Simulation summary

crystal	symmetry	system	theory	remark	result
Co2Sc2O3Se2	Immm	-	r²SCAN	the magnetic order is undecided	net magnetic moment μ 0.67 μB per atom
A15 niobium-germanium	-	(110)-oriented surface	r²SCAN	-	E_surf 2.05 J m-2
cubic PtLaSb	F-43m	-	HSE06	-	calculated direct gap Eg^dir 0.78 eV
orthorhombic Cu3BiO6	Cmmm	-	r²SCAN	-	volume per atom 11.2 Å^3/atom
cubic cesium potassium antimonide	-	-	AFQMC on the volume (against r²SCAN+rVV10)	-	auxiliary-field quantum Monte Carlo correction to the volume -0.1 %
perovskite barium stannate	-	-	G0W0 from r²SCAN	-	calculated direct–fundamental quasiparticle gap difference (G₀W₀, electron–hole interaction neglected) 0.46 eV
tetragonal Ta2Te	P4/nmm	-	anisotropic Eliashberg theory in r²SCAN	-	Tc within anisotropic Migdal-Eliashberg theory at the r2SCAN level 11.4 K
tetragonal ZrHf2GeO8	I-42m	-	r²SCAN+rVV10	-	net magnetic moment μ 0.00 μB per atom